| compound | space group | case | method | result |
|---|---|---|---|---|
| InAlB2N4 | Pm | - | PBE0 | computed band gap Eg 2.72 eV |
| graphite (C) | P6₃/mmc | +1% biaxial strain in (0001), no Poisson relaxation | rev-vdW-DF2 | lowest ω_opt(Γ) (< 0 if imaginary) 45.76 cm-1 |